First-principles data

With r²SCAN+rVV10, we obtain for cubic ZnTe(100) covered by tetragonal TlInSe<sub>2</sub>(211) a work of separation of 0.477 J/m², a shortest distance across of 2.45 Å and an interface dipole of -0.514 eV.
Calculations on CuZn(110) on a SnO2-terminated BaSnO<sub>3</sub>(001) substrate with r²SCAN+rVV10 (remark: this method failed a lab check: a work of adhesion's change between two substrates) yield a work of separation of 1.52 J/m², a work of adhesion (at most twice the metal's surface energy) of 1.52 J/m² and a contact angle of 93.4 degrees.